the aqueous cleavage of the Si-N bond of SiF3-N(SiH3)2 (a cluster model of silicon nitride) by HF with H3O⁺, 3 further explicit waters, etchant at 1 mol/L, its parts already together, an alternative to the lowest path found, associative path / ωB97M-V/SMD//B3LYP-D4 (remark: this method missed its lab check; ωB97M-V's Si-N barriers are far below those from measured etch rates) / activation free energy at 25 °C (largest rise from the reactants or any earlier minimum) 44.9 kJ/mol
SnO2 etching in water (cluster Sn(OH)3-OSn(OH)3, Sn-O bond broken by 2 HF), 3 additional explicit water molecules, 1 M preassociated etchant, incoming ligand binds to the metal first / ωB97M-V/C-PCM//B3LYP-D4 (remark: this method missed its lab check; the metal has fewer neighbors than in many solids, so may react far more easily than its film; the metal may hold too few waters; ωB97M-V's barriers on metals are below measured ones; forms with a further bridge, which can be much lower, were left out) / activation free energy at 25 °C (largest rise from the reactants or any earlier minimum) 74.7 kJ/mol / log10 of the pseudo-first-order Eyring rate constant per bond in s⁻¹ at 25 °C and 1 mol/L preassociated etchant -0.3
aqueous-phase scission of the titanium–oxygen bond in Ti(OH)3-OTi(OH)3 (a molecular model for TiO2) by NH3, 3 added explicit waters, c(etchant) = 1 mol/L, via initial addition of the new group to the metal / ωB97M-V/C-PCM//B3LYP-D4 (remark: this method missed its lab check; the metal has fewer neighbors than in many solids, so may react far more easily than its film; the metal may hold too few waters; ωB97M-V's barriers on metals are below measured ones; forms with a further bridge, which can be much lower, were left out) / activation free energy at 25 °C (largest rise from the reactants or any earlier minimum) 57.0 kJ/mol / log10 of the Eyring rate constant per bond (s⁻¹) at 25 °C and 1 M etchant 2.8
aqueous Si-N scission with OH⁻ as the etching species (Si(NH2)3-NHBH2 cluster for SiBN), explicit solvation by 3 further H2O, 1 mol dm⁻³ etchant, by an associative mechanism / PBE0-D3(BJ)/SMD//B3LYP-D4 (remark: this method missed its lab check; ωB97M-V's Si-N barriers are far below those from measured etch rates) / activation free energy at 25 °C (largest rise from the reactants or any earlier minimum) 68.3 kJ/mol / log10 of the Eyring rate constant per bond (s⁻¹) at 25 °C and 1 M etchant 0.8
the aqueous cleavage of the Si-H bond of Si(GeH3)F2-H (a cluster model of SiGe) by OH⁻, 3 further explicit waters, etchant at 1 mol/L, associative path / PBE0-D3(BJ)/SMD//B3LYP-D4 (remark: this method missed its lab check; another path, with a much lower barrier, may be taken instead) / activation free energy at 25 °C (largest rise from the reactants or any earlier minimum) 67.0 kJ/mol / log10 of the Eyring rate constant per bond (s⁻¹) at 25 °C and 1 M etchant 1.0
hydrolytic cleavage of the Si–H bond in SiF3-H in liquid water, 3 additional explicit water molecules, pure water, associative mechanism / LC-ωPBE-D3(BJ)/SMD//B3LYP-D4 (remark: this method missed its lab check) / activation free energy at 25 °C (largest rise from the reactants or any earlier minimum) 61.9 kJ/mol / log10 of the Eyring rate constant per bond (s⁻¹) in pure water at 25 °C 2.0
Si-N bond-breaking reaction of the SiON model cluster Si(NHSiH3)(OSiH3)(OH)-NHSiH3 by acid hydrolysis with H3O⁺ as the aqueous etchant, explicit solvation by 3 further H2O, 1 mol dm⁻³ etchant, by an associative mechanism / LC-ωPBE-D3(BJ)/SMD//B3LYP-D4 (remark: this method missed its lab check; ωB97M-V's Si-N barriers are far below those from measured etch rates) / activation free energy at 25 °C (largest rise from the reactants or any earlier minimum) 51.1 kJ/mol / log10 of the Eyring rate constant per bond (s⁻¹) at 25 °C and 1 M etchant 3.8
the aqueous cleavage of the Ga-N bond of GaCl2(H2O)-NH2 (a cluster model of GaN) by HCl, 3 further explicit waters, etchant at 1 mol/L, its parts already together, a path on which the metal first binds the new group / PBE0-D3(BJ)/SMD//B3LYP-D4 (remark: this method missed its lab check; the metal has fewer neighbors than in many solids, so may react far more easily than its film; the metal may hold too few waters; ωB97M-V's barriers on metals are below measured ones) / activation free energy at 25 °C (largest rise from the reactants or any earlier minimum) 50.9 kJ/mol / log10 of the pseudo-first-order Eyring rate constant per bond in s⁻¹ at 25 °C and 1 mol/L preassociated etchant 3.9
Si–N bond cleavage in Si(NH2)2F-NHSiH3 (silicon nitride cluster model) via acid hydrolysis with aqueous H3O⁺, explicit solvation by 3 further H2O, 1 mol dm⁻³ etchant, by an associative mechanism / PBE0-D3(BJ)/SMD//B3LYP-D4 (remark: this method missed its lab check; probably overstates the barrier, as another protonated group would leave first; ωB97M-V's Si-N barriers are far below those from measured etch rates) / activation free energy at 25 °C (largest rise from the reactants or any earlier minimum) 30.3 kJ/mol / log10 of the Eyring rate constant per bond (s⁻¹) at 25 °C and 1 M etchant 7.5
HF-promoted aqueous hydrolysis of SiH3-Cl at the Si-Cl bond, explicit solvation by 3 further H2O, 1 mol dm⁻³ etchant, by an associative mechanism / ωB97M-V/SMD//B3LYP-D4 (remark: this method missed its lab check) / activation free energy at 25 °C (largest rise from the reactants or any earlier minimum) 32.5 kJ/mol / log10 of the Eyring rate constant per bond (s⁻¹) at 25 °C and 1 M etchant 7.1 / base-10 logarithm of the second-order rate constant per bond in L/(mol·s) from the Eyring equation at 25 °C and infinite dilution 7.1
aqueous-phase scission of the tin–oxygen bond in Sn(OH)2F-OSn(OH)3 (a molecular model for SnO2) by HF, 3 added explicit waters, c(etchant) = 1 mol/L, via initial addition of the new group to the metal / r2SCAN-D4/SMD//B3LYP-D4 (remark: this method missed its lab check; rough, as its top isn't a saddle; the metal has fewer neighbors than in many solids, so may react far more easily than its film; the metal may hold too few waters; ωB97M-V's barriers on metals are below measured ones; forms with a further bridge, which can be much lower, were left out) / activation free energy at 25 °C (largest rise from the reactants or any earlier minimum) 55.9 kJ/mol / log10 of the Eyring rate constant per bond (s⁻¹) at 25 °C and 1 M etchant 3.0
the aqueous cleavage of the Si-O bond of Si(OH)3-OHf(OH)3 (a cluster model of a silicate of Hf) by F⁻, 3 further explicit waters, etchant at 1 mol/L, associative path / ωB97M-V/C-PCM//B3LYP-D4 (remark: this method missed its lab check; the metal has fewer neighbors than in many solids, so may react far more easily than its film; the metal may hold too few waters; forms with a further bridge, which can be much lower, were left out) / activation free energy at 25 °C (largest rise from the reactants or any earlier minimum) 72.2 kJ/mol / log10 of the Eyring rate constant per bond (s⁻¹) at 25 °C and 1 M etchant 0.1